Formula & Space group & Method & Remark & Static dielectric constant & lab value \\
\hline
GaIn₂AlO₆ & R3 & DFT (PBE) & - & 14.9 & - \\
ThHfSi₂O₈ & I4̄m2 & DFT (PBEsol) & - & 13.2 & - \\
vacancy-ordered double perovskite Cs2SnCl6 & Fm-3m & DFT (PBEsol) & - & 6.2 & - \\
CsCl & Pm3̄m & DFT-LDA & - & 7.3 & static permittivity = 7.2 (infrared reflectivity oscillator fit) \\
Ge3Sn2SiN8 & R-3m & DFT (PBE) & - & 16.9 & - \\
ilmenite-type SnMgO₃ & R3̄ & DFT (PBEsol) & - & 10.4 & SnMgO3 (phase not stated): static permittivity = 33 (ceramic, 293 K, at 1 MHz) \\
TaAsO5 & P4/nmm & DFT (PBE) & - & 17.6 & - \\
TiCdO₃ & R3c & DFT (PBEsol) & - & 41.7 & TiCdO3 (phase not stated): static permittivity = 200 (293 K) \\
NaAuF4 & I4/mcm & DFT (PBEsol) & - & 5.0 & - \\
hexagonal LaBr₃ & - & DFT (PBEsol) & - & 9.7 & - \\
Ga₃InP₄ & Cm & DFT (PBE) & doubtful & 13.1 & - \\
K4Na2Al2AsP3 & Cm & DFT (PBE) & - & 11.7 & - \\
γ-P3N5 & Imm2 & DFT (PBEsol) & - & 10.3 & P3N5 (amorphous): static permittivity = 4.4 (film, 298 K, plasma-deposited, independent of frequency) \\
Ag₄Br₃Cl & Pm3̄m & r2SCAN meta-GGA & - & 13.6 & - \\
zinc-blende BeS & - & r2SCAN meta-GGA & - & 7.1 & - \\
GaInO₃ & R32 & DFT (PBE) & - & 15.8 & - \\